β-Si3N4(0001) surface terminated with 6.0 NH2 and 6.0 NH per nm², band of the symmetric N-H stretch of weakly hydrogen-bonded NH2 bonded to Si (3 modes per cell) at the reacting site before the step N-H* + RuCp2 → N-Ru(C5H5)* + CpH, 1.5 nm² cell by rev-vdW-DF2 -> average interatomic distance in the bonds that stretch 1.021 angstrom